{"compound": "LaCuMgTe3", "space_group": "P2_1/m", "method": "r2SCAN+rVV10", "occupied Te 5s band centre relative to the VBM [eV]": -11.02, "number of electrons in occupied 5p states per Te atom": 4.8, "occupied Te 5p band centre relative to the VBM [eV]": -2.59}
{"compound": "LaAgSeS", "space_group": "R-3m", "method": "r2SCAN+rVV10", "occupied Se 4p band centre relative to the VBM [eV]": -2.28, "number of electrons in occupied 3p states per S atom": 4.7, "occupied S 3p band centre relative to the VBM [eV]": -1.96}
{"compound": "KCuZrCl6", "space_group": "P-31c", "method": "r2SCAN+rVV10", "occupied Cl 3p band centre relative to the VBM [eV]": -4.18}
{"compound": "KMnPSe5", "space_group": "C2/m", "method": "r2SCAN+rVV10", "occupied Se 4p band centre relative to the VBM [eV]": -2.61}
{"compound": "Na2PbTcCl8", "space_group": "P2/m", "method": "r2SCAN+rVV10", "occupied Cl 3p band centre relative to the VBM [eV]": -2.58}
{"compound": "CdAl4As4S", "space_group": "R3m", "method": "r²SCAN", "occupied As 4p band centre relative to the VBM [eV]": -2.40, "number of electrons in occupied 3p states per S atom": 5.1, "occupied S 3p band centre relative to the VBM [eV]": -3.18}
{"compound": "BaHfSeS2", "space_group": "P4/mmm", "method": "r2SCAN+rVV10", "occupied S 3p band centre relative to the VBM [eV]": -2.52}
{"compound": "Cs3AsSe4", "space_group": "Pnma", "method": "r2SCAN+rVV10", "occupied Se 4p band centre relative to the VBM [eV]": -1.16}
{"compound": "CsK2ScCl6", "space_group": "R3", "method": "r2SCAN+rVV10", "occupied Cl 3p band centre relative to the VBM [eV]": -0.91}
{"compound": "Tl3PmY2S6", "space_group": "C2/m", "method": "r2SCAN+rVV10", "occupied S 3p band centre relative to the VBM [eV]": -2.55}
{"compound": "RbNa2In3I6", "space_group": "C2/m", "method": "r2SCAN+rVV10", "occupied I 5p band centre relative to the VBM [eV]": -2.13}
{"compound": "RbAgPS3", "space_group": "C2/m", "method": "r2SCAN+rVV10", "occupied S 3p band centre relative to the VBM [eV]": -2.32}
{"compound": "CsAc2AgS4", "space_group": "Cmcm", "method": "r2SCAN+rVV10", "occupied Ac 5f band centre relative to the VBM [eV]": -2.46, "number of electrons in occupied 3p states per S atom": 4.8, "occupied S 3p band centre relative to the VBM [eV]": -1.77}
{"compound": "RbBiCdTe3", "space_group": "P2_1/m", "method": "r2SCAN+rVV10", "occupied Cd 4d band centre relative to the VBM [eV]": -8.24, "number of electrons in occupied 5s states per Te atom": 1.9, "occupied Te 5s band centre relative to the VBM [eV]": -10.13, "number of electrons in occupied 5p states per Te atom": 4.8, "occupied Te 5p band centre relative to the VBM [eV]": -1.51}
{"compound": "Rb2TlAgCl4", "space_group": "Cmcm", "method": "r2SCAN+rVV10", "occupied Ag 4d band centre relative to the VBM [eV]": -1.65, "number of electrons in occupied 3p states per Cl atom": 5.7, "occupied Cl 3p band centre relative to the VBM [eV]": -1.44}
{"compound": "KMnPaSe4", "space_group": "P2_1/m", "method": "r2SCAN+rVV10", "occupied Pa 5f band centre relative to the VBM [eV]": -1.72, "number of electrons in occupied 4p states per Se atom": 4.6, "occupied Se 4p band centre relative to the VBM [eV]": -2.71}